{"formula": "TaRh", "sg": "P4/nmm", "case": "(001) surface, 17.9 Å film", "xc": "r2SCAN meta-GGA", "calculated band gap [eV]": 0.0, "experiment": "bulk TaRh (phase not stated): band gap = 0 eV (a metal, no gap)"}